{"formula": "(101) surface of α-cristobalite SiO2 with a single-silanol density of 4.9 nm⁻²", "case": "Sn atom (bonded to 4 Cl, and to O of the surface) of intact adsorbed SnCl4, areal coverage of 0.61 per square nanometer", "xc": "HSE06 ΔSCF on r2SCAN+rVV10 geometries", "remark": "its lab check passed, but had no case like this; its calibration, in a metal, may not carry over", "binding energy Eb of the tin 3d5/2 level with respect to the vacuum level of the surface without adsorbates (calibrated to one measured line) [eV]": 494.03}